Computed values

YbZn2As2 (ytterbium zinc arsenide) [P-3m1, trigonal] was studied in r²SCAN, where its modulus of rigidity (G) equals 39.0 GPa, its Young's modulus equals 98.4 GPa, its lateral contraction ratio ν equals 0.26, its density equals 7.39 g cm⁻³, its B equals 68.1 GPa and its elastic anisotropy index Aᵁ equals 0.20.

Within r²SCAN, Gd3InN (gadolinium indium nitride) [Pm-3m, cubic] is found to have a modulus of rigidity (G) of 60.1 GPa, a Young's modulus of 146 GPa, a lateral contraction ratio ν of 0.22, a density of 8.60 g cm⁻³, a B of 86.3 GPa and an elastic anisotropy index Aᵁ of 0.00.

LaCuGa3 intermetallic [I4mm, tetragonal] was studied in r²SCAN, where its modulus of rigidity (G) equals 50.0 GPa, its Young's modulus equals 126 GPa, its lateral contraction ratio ν equals 0.26, its density equals 7.17 g cm⁻³, its B equals 86.5 GPa and its elastic anisotropy index Aᵁ equals 0.36.

CuZnAl4 intermetallic [I41/amd, tetragonal] was studied in r²SCAN, where its modulus of rigidity (G) equals 55.6 GPa, its Young's modulus equals 139 GPa, its lateral contraction ratio ν equals 0.25, its density equals 4.00 g cm⁻³, its B equals 92.6 GPa and its elastic anisotropy index Aᵁ equals 0.52.

Within r²SCAN+U, SrMoO3 [P21/m] is found to have a modulus of rigidity (G) of 75.9 GPa, a Young's modulus of 199 GPa, a lateral contraction ratio ν of 0.31, a density of 5.99 g cm⁻³, a B of 176 GPa and an elastic anisotropy index Aᵁ of 0.30. Experiment gives SrMoO3 (cubic perovskite, Pm-3m) a shear modulus of 70 GPa. Experiment gives SrMoO3 (perovskite, Pm-3m) a density of 6.12 g/cm³ (from unit-cell volume).

MgRuIrSi [F-43m] was studied in r²SCAN, where its modulus of rigidity (G) equals 113 GPa, its Young's modulus equals 291 GPa, its lateral contraction ratio ν equals 0.29, its density equals 10.9 g cm⁻³, its B equals 228 GPa and its elastic anisotropy index Aᵁ equals 0.18.

Na5GaGe2 (sodium gallium germanide) [P21/m, monoclinic] was studied in r²SCAN, where its modulus of rigidity (G) equals 12.4 GPa, its Young's modulus equals 31.3 GPa, its lateral contraction ratio ν equals 0.26, its density equals 2.61 g cm⁻³, its B equals 21.3 GPa and its elastic anisotropy index Aᵁ equals 1.4.

ScVO2(SeO3)2 [P21/c] was studied in r²SCAN, where its modulus of rigidity (G) equals 27.5 GPa, its Young's modulus equals 67.7 GPa, its lateral contraction ratio ν equals 0.23, its density equals 3.60 g cm⁻³, its B equals 38.2 GPa and its elastic anisotropy index Aᵁ equals 0.99. Measurements on it find a density of 3.647 g/cm³ (β, calculated from X-ray cell).

Within r²SCAN+rVV10, Hf2ZrS6 (hafnium zirconium sulfide) [C2/m, monoclinic] is found to have a modulus of rigidity (G) of 20.5 GPa, a Young's modulus of 51.8 GPa, a lateral contraction ratio ν of 0.27, a density of 5.12 g cm⁻³, a B of 27.1 GPa and an elastic anisotropy index Aᵁ of 13.

W3B (tungsten boride) [Cmcm, orthorhombic] was studied in r²SCAN, where its modulus of rigidity (G) equals 138 GPa, its Young's modulus equals 364 GPa, its lateral contraction ratio ν equals 0.32, its density equals 17.6 g cm⁻³, its B equals 333 GPa and its elastic anisotropy index Aᵁ equals 0.54.

Within r²SCAN, Ni3Ge2 (nickel germanide) [R-3m, rhombohedral] is found to have a modulus of rigidity (G) of 74.2 GPa, a Young's modulus of 193 GPa, a lateral contraction ratio ν of 0.30, a density of 8.24 g cm⁻³, a B of 162 GPa and an elastic anisotropy index Aᵁ of 0.11.

Within r²SCAN, Fe11Co5 intermetallic [P4/mmm, tetragonal] is found to have a modulus of rigidity (G) of 110 GPa, a Young's modulus of 278 GPa, a lateral contraction ratio ν of 0.27, a density of 8.25 g cm⁻³, a B of 197 GPa and an elastic anisotropy index Aᵁ of 0.39.

ZnGeF6 [R-3, rhombohedral] was studied in r²SCAN, where its modulus of rigidity (G) equals 34.9 GPa, its Young's modulus equals 79.0 GPa, its lateral contraction ratio ν equals 0.13, its density equals 4.44 g cm⁻³, its B equals 30.9 GPa and its elastic anisotropy index Aᵁ equals 2.5.

Within r²SCAN, La2ZrPd9 intermetallic [P4/mmm, tetragonal] is found to have a modulus of rigidity (G) of 57.0 GPa, a Young's modulus of 150 GPa, a lateral contraction ratio ν of 0.31, a density of 10.4 g cm⁻³, a B of 135 GPa and an elastic anisotropy index Aᵁ of 0.04.

TiBr3 (titanium bromide) [P-1, triclinic] was studied in r²SCAN+U+rVV10, where its modulus of rigidity (G) equals 10.7 GPa, its Young's modulus equals 26.5 GPa, its lateral contraction ratio ν equals 0.24, its density equals 4.17 g cm⁻³, its B equals 16.2 GPa and its elastic anisotropy index Aᵁ equals 1.5. When TiBr3 (rhombohedral, R-3) is measured, the density is 4.24 g/cm³ (X-ray diffraction).

Ag3PS4 [Pmn21, orthorhombic] was studied in r²SCAN, where its modulus of rigidity (G) equals 11.4 GPa, its Young's modulus equals 31.4 GPa, its lateral contraction ratio ν equals 0.38, its density equals 4.67 g cm⁻³, its B equals 37.8 GPa and its elastic anisotropy index Aᵁ equals 1.0.